First-principles data

| crystal | symmetry | theory | mean distance from the Ag site to its 7 nearest neighbours [Å] |
|---|---|---|---|
| CsAg2Cl2I | P2_1/m | r2SCAN meta-GGA | 2.829 |